First-principles data

crystal & symmetry & case & theory & remark & result \\
\hline
gaseous CaCl2 & - & name: calcium dichloride & G0W0@ωB97X-D3(BJ)//ωB97X-D3(BJ) & not checked against measurements & binding energy of occupied level 2 (counted from the highest, with levels of like energy grouped) 11.4 eV; binding energy of occupied level 3 (counted from the highest, with levels of like energy grouped) 12.3 eV; binding energy of occupied level 4 (counted from the highest, with levels of like energy grouped) 23.4 eV \\
hydroxylated wurtzite ZnO(0001), with 5.6 bridging OH per nm² & - & F atom (bonded to Si; one of 4 alike) of intact adsorbed SiF4, coverage 0.92 per nm² & HSE06 ΔSCF on r2SCAN+rVV10 geometries & not checked against measurements; the slab has an unscreened polarization field; a bond of the surface opens & core-level F 1s binding-energy shift (relative to F bonded to Si in gaseous SiF4) -4.60 eV \\
MoI4 adsorbed on a silicon-terminated Mo3Si(110) slab precovered with 14.8 hydrogen atoms per nm² & - & slab cell with a surface area of 1.35 nm² & rev-vdW-DF2 & this method missed its lab check on clean surfaces; the layer rearranges into a higher form than its reference, and a lower one may exist; an adsorbed state may be short-lived & adsorption energy (negative if bound) -3.31 eV \\
amorphous multicomponent oxide with In, Ga and Zn cations in a mole ratio of 1:4:1 & - & O atom (bonded to 1 In and 2 Ga at 1.85 to 2.09 Å), undefected host, quenched structure no. 8 & HSE06 on r2SCAN geometries & such values missed their lab check; a learned potential made the glass & quadrupole coupling C_Q of ¹⁷O 5.82 MHz \\
a single Zr adatom at a B step (with a triangular microfacet) of Zr(0001) & - & - & transition-state theory on r2SCAN+rVV10 with PBEsol's prefactor & this method missed its lab check on barriers; the slab's magnetism may be an artefact; the prefactor is assumed, and may be tenfold off & rate per path of descending the step by exchange (25 °C) 2.8e+08 s⁻¹; rate per path of descending the step by exchange (100 °C) 1.5e+09 s⁻¹; rate per path of descending the step by exchange (250 °C) 1e+10 s⁻¹; rate per path of descending the step by exchange (400 °C) 3e+10 s⁻¹ \\
clean Si0.5Ge0.5(100)-p(2×2) with buckled dimers & - & Cl atom (bonded to Si; Cl-Si 2.11 Å; one of 4 alike) of intact adsorbed Si2Cl6, adsorbed at an areal density of 0.82/nm² & r2SCAN ΔSCF on r2SCAN+rVV10 geometries & not checked against measurements; one random arrangement of the alloy; at best metastable, as a reacted form is lower & core-level Cl 2p3/2 binding-energy shift (relative to Cl bonded to Si in gaseous Si2Cl6) -2.44 eV; initial-state part of the Cl 2p3/2 shift (relative to Cl bonded to Si in gaseous Si2Cl6) -0.52 eV; final-state (screening) part of the Cl 2p3/2 shift (relative to Cl bonded to Si in gaseous Si2Cl6) -1.92 eV \\
Al3Sc & Pm-3m & solute Ca atoms, Δμ_i ≤ 0 and vacancy E_f ≥ 0 as the only bounds on the rich limits, no limits from other compounds & RPBE on r2SCAN geometries & the same calculation in r2SCAN missed its lab check & equilibrium activation energy of diffusion by Al vacancies, from its most stable site (Al-rich) 4.56 eV; equilibrium activation energy of diffusion by Al vacancies, from its most stable site (Sc-rich) 1.64 eV \\
reaction Ru(PhEt)(chd)* → Ru(PhEt)* + chd* on Ru(10-11) & - & PhEt: ethylbenzene, chd: 1,3-cyclohexadiene & rev-vdW-DF2 & this method missed its lab check; an adsorbed state has a lower form, perhaps behind a barrier; only an estimate, as no saddle converged & activation barrier from the adsorbed reactant 2.54 eV \\